1. CH3CHC adsorbed on Ni(111): r²SCAN+rVV10//rev-vdW-DF2 (remark: the same calculation in rev-vdW-DF2 missed its lab check) formation energy with CH$_{4}$(g) and H$_{2}$(g) as reference states 2.79 eV
2. adsorbate-free (111) surface of CoSi$_{2}$ with Si/Co/Si as its top three atomic layers, surface Co atom (bonded to H and 7 Si; 0.5 Å below the adsorbate-free surface's top heavy atom) beside adsorbed atomic H, at a coverage of 0.91/nm²: PBEsol ΔSCF on r²SCAN+rVV10 geometries (remark: its lab check passed, but had no case like this) ΔE$_{B}$(Co 2p3/2) relative to the substrate line -0.13 eV
3. amorphous WO$_{3}$, OH coverage 4.1 nm⁻² (native WOx model), full inhibitor layer of trimethoxy(propyl)silane (bound by Si(nPr)(OMe)3 + H* → SiC5H13O2* + CH4O), 2.0 molecules per nm² in a 1.46 nm² surface cell: optB88-vdW//r²SCAN+rVV10 (remark: r2SCAN+rVV10 missed its lab check on layers' densities and losses; one patch of a glass that a learned potential made) mean energy of reaction per molecule -0.93 eV, reaction energy of putting back the most weakly held molecule -0.91 eV
4. Mg4Rh7As6 [Im-3m], r2SCAN structure: HSE06 product of bulk resistivity and electron mean free path, ρ₀λ, for constant mean free path 30.0 ×10⁻¹⁶ Ω m²
5. bare Co(0001) slab, C atom (bonded to 3 H and Si; one of 3 alike) of intact adsorbed SiMe3Cl, at a coverage of 1.19/nm²: r²SCAN+rVV10 (remark: at best metastable, as a reacted form is lower) smallest bonded C–H distance 1.09 Å, maximum bond distance r$_{max}$(C–H) 1.10 Å, bond length d(C-Si) 1.85 Å, height along the surface normal, measured from the adsorbate-free slab's topmost heavy atom 3.6 Å
6. the gas-phase ion-pair formation e⁻ + tBuNHNH2 → (CH3)3CNNH2⁺ + H⁻ + e⁻, parent molecule: tert-butylhydrazine: ωB97M-V//ωB97X-D3(BJ) (remark: not checked against measurements) minimum energy thermochemically required for the reaction at 0 K 9.15 eV
7. Ru(0001) surface with a 1/4 ML p(2×2) oxygen adlayer in hcp hollow sites, C atom (bonded to H, 2 C and Ru; one of 5 alike) of intact adsorbed RuCpEt(CO)2, at a coverage of 0.99/nm²: PBEsol ΔSCF on r²SCAN+rVV10 geometries (remark: not checked against measurements; at best metastable, as a reacted form is lower) core-level C 1s binding-energy shift (relative to C bonded to H, 2 C and Ru in gaseous RuCpEt(CO)2, after adding the adsorbate-free surface's work function) -0.66 eV
8. amorphous multicomponent oxide with In, Ga and Zn cations in a mole ratio of 2:3:1, O atom (bonded to 1 In, 1 Ga and 1 Zn; 2.90 Å from the defect) at an O vacancy holding one H (charge -1; as H on metal; the missing O was bonded to 1 In and 2 Ga; nearest metals Ga at 1.8 Å, Ga at 1.8 Å, In at 2.1 Å, Ga at 3.6 Å and Ga at 3.6 Å): r2SCAN (remark: such values missed their lab check; a learned potential made the glass; it may ionize in a larger cell; metals trap two of the electrons, and in HSE06 such forms are almost never as stable as charge +1) nuclear quadrupole coupling constant C_Q of ¹⁷O 3.73 MHz, η (EFG) 0.58